Relaxed structures from a DFT study of P on In's site next to P on In's site in InP (F-43m)

They can include metastable forms and reference structures, such as a clean host or a free molecule. Learned potentials proposed many of the starting structures, and made any amorphous part.

A periodic cell (In126P130, charge -2), relaxed in r2SCAN:
256
Lattice="-11.8135 11.8135 11.8135 11.8135 -11.8135 11.8135 11.8135 11.8135 -11.8135" pbc="T T T"
P 7.513 13.252 -7.512
P 10.387 10.314 -7.429
In 8.876 8.865 -5.941
In 11.811 11.809 -5.921
In 8.852 14.755 -5.937
P 7.404 10.341 -4.458
P 7.37 4.427 -4.424
P 10.336 7.376 -4.441
P 13.288 10.333 -4.443
In 8.856 5.908 -2.952
In 5.919 8.873 -2.971
In 11.816 8.851 -2.959
In 8.876 11.805 -2.963
In 5.928 14.74 -2.968
In 11.822 2.924 -2.913
In 17.809 2.878 -2.878
In 5.882 2.959 -2.943
In 14.782 5.894 -2.944
P 7.364 1.48 -1.468
P 10.334 4.431 -1.471
P 16.265 4.426 -1.485
P 4.446 4.494 -1.489
P 7.396 7.405 -1.48
P 13.29 7.379 -1.479
P 4.448 10.349 -1.487
P 10.349 10.335 -1.478
P 7.406 13.278 -1.478
P 4.453 16.2 -1.482
P 13.312 1.465 -1.45
In 20.498 3.026 -0.214
In 3.05 20.468 -0.085
In 5.885 -0.003 0.005
In 11.826 0.003 0.019
In 8.848 2.961 0.004
In 14.798 2.963 0.009
In 2.96 3.053 -0.016
In 5.92 5.945 0.011
In 11.813 5.911 0.01
In 17.694 5.93 0.002
In 2.961 8.883 -0.004
In 8.872 8.87 0.014
In 14.747 8.87 0.007
In 5.928 11.808 0.011
In 2.967 14.736 0.002
In -0.007 17.675 0.014
In 5.952 17.652 0.004
P 0.436 0.966 0.588
P -0.33 22.573 0.589
P 4.375 1.483 1.436
P 10.333 1.488 1.478
P 16.283 1.467 1.451
P 7.367 4.432 1.482
P 13.297 4.435 1.481
P 1.497 4.525 1.486
P 4.453 7.431 1.483
P 10.337 7.383 1.49
P 7.407 10.347 1.494
P 13.274 10.332 1.493
P 1.486 10.354 1.484
P 4.447 13.278 1.488
P 1.481 16.201 1.482
P 7.413 16.201 1.497
P 4.483 19.103 1.497
P 1.52 21.736 1.49
In 20.892 -0.03 2.72
In 2.778 0.01 2.8
In 8.848 0.006 2.939
In 14.8 0.004 2.918
In 5.866 2.946 2.937
In 17.758 2.94 2.927
In 5.882 -2.954 2.959
In 11.815 2.964 2.958
In 0 3.151 3.033
In 8.847 5.915 2.97
In 14.767 5.911 2.97
In 2.975 5.973 2.966
In -0.001 8.882 2.959
In 5.929 8.884 2.991
In 11.789 8.873 2.996
In -2.982 11.818 2.98
In 2.985 11.803 2.985
In 8.88 11.813 3.005
In 0.001 14.737 2.971
In 5.945 14.718 2.994
In 2.975 17.646 2.968
In -0.019 20.438 3.07
P 4.332 -1.452 4.342
P 7.367 -4.429 4.427
P 13.299 -4.424 4.43
P 10.332 -1.468 4.409
P 16.282 -1.47 4.397
P 1.424 1.5 4.391
P 7.354 1.472 4.41
P 13.302 1.464 4.403
P 4.42 4.442 4.423
P 10.334 4.434 4.437
P 16.267 4.416 4.414
P 1.481 7.425 4.449
P -1.483 10.351 4.445
P 1.487 13.278 4.449
P 4.454 16.202 4.45
P -1.513 4.541 4.5
P 7.402 7.396 4.455
P 13.286 7.385 4.452
P 10.338 10.333 4.483
P 4.474 10.365 4.476
P 7.404 13.272 4.481
P -1.486 16.204 4.451
P 1.519 19.064 4.521
In 5.844 -0.016 5.849
In 17.803 0.02 5.819
In 11.813 -5.907 5.905
In 17.719 -5.899 5.9
In 2.962 -2.959 5.898
In 8.848 -2.939 5.884
In 14.791 -2.933 5.878
In 11.816 0.003 5.885
In 8.84 2.949 5.892
In 14.784 2.934 5.878
In 2.936 2.95 5.878
In 5.903 5.923 5.904
In 11.793 5.926 5.935
In 17.718 5.905 5.9
In -2.966 8.879 5.917
In 2.983 8.883 5.923
In 14.733 8.882 5.945
In 0.01 11.81 5.931
In -2.969 14.743 5.929
In 2.993 14.722 5.943
In 5.923 17.694 5.924
In 0.009 5.973 5.952
In 8.777 8.946 6.008
In 6.036 11.73 6.04
In 11.696 11.915 6.011
In 8.937 14.685 6.003
In -0.004 17.635 5.971
P 7.345 -1.466 7.346
P 16.292 1.459 7.332
P 13.257 -7.384 7.418
P 4.431 -4.433 7.378
P 10.334 -4.394 7.357
P 16.245 -4.416 7.373
P 13.303 -1.466 7.361
P -1.476 1.479 7.368
P 4.41 1.476 7.361
P 10.326 1.468 7.363
P -4.425 4.423 7.372
P 1.477 4.436 7.376
P 7.378 4.426 7.374
P 13.288 4.39 7.351
P -1.486 7.426 7.419
P 4.441 7.391 7.395
P 10.33 7.408 7.407
P 16.233 7.371 7.381
P -4.451 10.347 7.402
P 1.493 10.348 7.408
P 13.236 10.351 7.406
P -1.48 13.28 7.408
P 4.478 13.276 7.404
P 1.496 16.19 7.425
P 7.387 16.228 7.386
P -7.488 13.284 7.486
P 7.586 10.487 7.597
P 10.125 13.111 7.574
In 8.828 -5.863 8.817
In 14.744 -5.881 8.845
In 11.811 -2.933 8.842
In 8.834 -0.001 8.833
In 14.797 0.004 8.827
In 11.81 2.935 8.85
In -0.003 2.959 8.85
In 5.895 2.953 8.843
In 14.787 5.83 8.826
In 5.989 8.94 8.769
In 5.89 -2.942 8.853
In 2.939 0.006 8.852
In -2.954 5.904 8.858
In 2.964 5.915 8.854
In 8.863 5.905 8.855
In 11.822 8.849 8.925
In -5.924 8.851 8.857
In 0.015 8.885 8.888
In -2.963 11.811 8.882
In 3.005 11.814 8.881
P 7.576 13.141 10.136
P 10.308 -7.297 10.296
P 7.363 -4.402 10.334
P 13.288 -4.395 10.332
P 4.41 -1.469 10.334
P 10.324 -1.461 10.322
P 1.468 1.481 10.334
P 7.364 1.469 10.326
P 13.302 1.461 10.319
P -1.473 4.432 10.338
P 4.426 4.423 10.335
P 10.33 4.401 10.33
P 13.304 7.267 10.297
P -4.441 7.374 10.34
P 1.49 7.388 10.345
P 7.364 7.368 10.304
P 4.484 10.338 10.339
P 13.116 -10.189 10.442
P -7.409 10.319 10.352
P -1.481 10.345 10.363
P 10.519 10.369 10.499
In 8.891 8.834 11.728
In 6.019 11.918 11.697
In 11.793 -5.875 11.795
In 8.845 -2.934 11.807
In 0.001 0.002 11.825
In 5.885 0.004 11.816
In 11.812 0 11.811
In -2.925 2.932 11.823
In 8.848 2.937 11.811
In 2.946 2.957 11.816
In 0.008 5.913 11.816
In 5.915 5.909 11.801
In -2.961 8.851 11.82
In 2.999 8.877 11.794
P 10.366 -9.958 13.191
P 7.434 10.353 13.205
P 7.376 -7.342 13.279
P 4.412 -4.407 13.304
P 10.332 -4.394 13.288
P 7.366 -1.465 13.298
P -1.46 1.471 13.312
P 4.404 1.467 13.301
P 10.322 1.464 13.301
P 1.481 4.438 13.299
P 7.356 4.395 13.292
P 10.298 7.309 13.292
P -1.482 7.377 13.296
P 4.457 7.392 13.292
P -4.448 10.332 13.288
P 1.492 10.325 13.285
In 5.972 8.898 14.718
In 8.84 -5.866 14.752
In 5.882 -2.928 14.785
In 2.915 0.008 14.794
In 5.879 2.938 14.783
In 0.004 2.967 14.796
In -2.949 5.894 14.787
In 2.97 5.919 14.767
In 8.841 5.851 14.775
In 0.007 8.859 14.76
P 7.389 7.379 16.229
P 7.369 -4.404 16.251
P 4.401 -1.464 16.272
P 1.448 1.469 16.279
P 7.335 1.462 16.288
P -1.489 4.422 16.271
P 4.415 4.422 16.266
In 2.91 2.958 17.748
In 5.831 0.013 17.79
In -0.209 2.939 20.558
In 2.809 -0.028 20.795
